DFT results

AgCu7Ir8Re8S32 (I-42m); hybrid DFT (HSE06); theoretical E$_{gap}$: 1.0 eV
O$_5$Sr$_3$Ta (#147); DFT (r2SCAN); mass density: 5.41 g/cm^3; energy relative to competing phases: 89 meV per atom; atomization energy per atom: 6.09 eV atom⁻¹; electronic DOS g(E$_F$): 0.07 per eV per atom